Hf3CoNi2Al3 (P-62m) by SevenNet-0 (machine-learned potential) -> atomic volume 16 A^3/atom
Al$_4$P$_3$As (Amm2) by OFR2 -> computed max. energy gap near E$_F$ 1.478 eV, computed HOMO-LUMO gap 1.478 eV